First-principles data

(10-10) α-quartz SiO<sub>2</sub> bearing 7.6 vicinal OH groups per nm², etch step (*O)2Si(OH)2 + H2O(g) + H2O(g) → (*O)Si(OH)3 + *OH + H2O(g) (H2O breaking the Si-O back bond, with a second H2O as the proton's relay; once the site has reacted with 1 H2O), cell area 1.31 nm²; r2SCAN+rVV10; lower-bound value of the transition structure's imaginary frequency 364 cm^-1
2H-MoSe<sub>2</sub>, Ag substitutional on Mo (Ag<sub>Mo</sub>); r2SCAN+rVV10 with HSE06 band edges (remark: a further charge may be stable; a charge may not be stable); q<sub>min</sub> (lowest stable charge state) -2 e